Formula	Symmetry	Functional	Remark	ΔEf [eV/atom]
tetragonal AuAgIr2Hf8	I4/mmm	r2SCAN+SOC	doubtful: it includes the strain energy of another functional's geometry	-0.5
tetragonal InZn2AgO4	I-42m	HSE06 hybrid DFT	-	-1.2
defect chalcopyrite zinc gallium telluride	-	PET-OMat-S (machine-learned potential)	-	-0.4
hexagonal SnGaK	P63/mmc	r2SCAN meta-GGA	-	-0.3